{"formula": "monoclinic ordered Zr₀.₅Ti₀.₅NCl", "sg": "P2₁/m, no. 11", "xc": "r2SCAN+rVV10", "ρ [g/cm^3]": 3.62, "decomposition energy ΔE_d (compound minus competing phases) [meV atom⁻¹]": 44, "cohesive energy of the solid [eV/atom]": 5.84}